Computed values

Formula	Symmetry	Functional	Remark	Result
Ag2Al4Cu	P4/mmm	r2SCAN	-	volume per atom 16 A^3/atom
CuHfMoTi	P4mm	WC	-	electronic density of states near the Fermi level (within about 0.2 eV) 0.914 states/eV per atom; ⟨vF⟩ 3.476 10⁵ m/s
CdO6Sn2Zn	R3	LDA	doubtful: it includes the strain energy of another functional's geometry	ΔEf -1.8 eV per atom
Ga4N6ScY	P3m1	SevenNet-l3i5 (machine-learned potential)	-	ΔEf -0.8 eV per atom